Calculated properties

According to HSE06 on r2SCAN geometries, an O atom (bonded to 3 In; 3.18 Å from the defect) at interstitial H (charge +1; as a hydroxyl; nearest metals In at 2.8 Å, In at 2.8 Å, Ga at 2.8 Å, In at 2.9 Å and Ga at 2.9 Å) in low-density non-crystalline InGaZnO4 (mass density 4.75 g/cm³) (remark: such values missed their lab check; a learned potential made the glass) has a nuclear quadrupole coupling constant C_Q of ¹⁷O of 5.80 MHz.